Crystal, Symmetry, Theory, Result
C17H11ClO2, "P21, No. 4", r2SCAN+rVV10, "electrons per atom (filled shells, C 2p) 2.7; band centre from the valence band top (filled shells, C 2p) -4.97 eV; electrons per atom (filled shells, H 1s) 0.7; band centre from the valence band top (filled shells, H 1s) -6.02 eV; electrons per atom (filled shells, O 2p) 4.4; band centre from the valence band top (filled shells, O 2p) -4.77 eV"
RbGdTe4, P4/nbm, r2SCAN+rVV10, mean spins with what they induce (Gd) 7 μB
Hf-Nb compound HfNb5, "Cmmm, No. 65", DFT-r2SCAN, permittivity at 633 nm (ε1) -5.1; permittivity at 633 nm (ε2) 14
Mg-Pd-Zn compound Mg2Pd8Zn, "P4/mmm, No. 123", DFT-r2SCAN, plasma frequency 4.03 eV; rms Fermi velocity 3.39 ×10⁵ m/s; resistivity times mean free path 13.8 ×10⁻¹⁶ Ω m²; lowest plasma frequency 3.96 eV; highest plasma frequency 4.07 eV; resistivity times mean free path along best axis 13.5 ×10⁻¹⁶ Ω m²